Q: What does DFT (r2SCAN) give for substitutional aluminum on the zinc site (AlZn) (site 4 of 7) in MgZn$_{7}$S$_{5}$Te$_{3}$ [Cm] (substituted fraction x = 1/14)?
A: The cell parameter a is 27.22 Å, the b-axis lattice constant is 4.067 Å, the lattice parameter c is 6.990 Å, the avg. dopant–NN distance (4 neighbors) is 2.446 Å and the volumetric strain based on volume per atom is 0.760 %.

Q: What does DFT (PBEsol) give for a neutral silicon-site vacancy (VSi) in ordered Ge$_{0.875}$Si$_{0.125}$ [Pm] (32-atom host supercell, Si-rich regime)?
A: The formation energy E$_{f}$ is 2.21 eV.

Task: estimate the hybrid DFT (HSE06) result for Nb6AlSn [Pm-3].
Answer: computed E$_{gap}$ 0.00 eV

Q: What does PET-OMAD-S (machine-learned potential) give for substitutional cadmium on the silver site (CdAg) in AgAuS$_{2}$ [P-1] (substituted fraction x = 1/9)?
A: The energy of substitution is -0.74 eV.

Task: estimate the DFT (r2SCAN) result for ScMnFe2C [P4/mmm].
Answer: electronic density of states near the Fermi level (within about 0.4 eV) 0.848 states/eV per atom, spin polarization P close to the Fermi level -34.55 % and maximum site-projected spin moment 2.285 μB

Task: estimate the hybrid DFT (HSE06) result for the (11-20) surface of KCrOsO6 [P312] (7.6 Å film) (remark: not the ground state).
Answer: maximum site-projected spin moment 1.832 μB

Task: estimate the hybrid DFT (HSE06) result for a neutral chromium-site vacancy (VCr) in Ta$_{6}$CrAlC$_{4}$ [P-6m2] (supercell size: 48 atoms).
Answer: electronic density of states near the Fermi level (within about 0.4 eV) 0.237 states/eV per atom, spin polarization P close to the Fermi level 27.81 %, net spin magnetisation per cell 7.072 μB and maximum site-projected spin moment 3.196 μB

Task: estimate the PET-OMat-S (machine-learned potential) result for SrNi4P2 [Cmmm] (remark: without LO-TO splitting).
Answer: maximum zone-center phonon frequency (no LO-TO splitting) 391 cm^-1

Task: estimate the DFT (PBEsol) result for TiIrCoAl [P4mm].
Answer: electronic density of states near the Fermi level (within about 0.2 eV) 0.610 states/eV per atom and average electron speed at the Fermi level 2.408 10⁵ m/s

Q: What does PET-OMat-S (machine-learned potential) give for BaRhPtIn$_{2}$ [P4/nmm] (remark: without LO-TO splitting)?
A: The maximum zone-center phonon frequency (no LO-TO splitting) is 184 cm^-1.

Q: What does HISS give for a neutral oxygen self-interstitial (O$_{i}$) in O$_{2}$I [P2$_{1}$/c] (supercell size: 24 atoms)?
A: The computed maximum bandgap in the neighbourhood of the Fermi energy is 3.317 eV and the computed E$_{gap}$ (HOMO-LUMO) is 3.317 eV.

Q: What does HSE03 give for CoAuAgSn$_{2}$(11-20) [P3m1] (6.5-Å-thick slab) (remark: doubtful: the cells may differ in a second way, such as a distortion that only some of them made, so their differences needn't come from the stated change)?
A: The work function φ is 4.38 eV.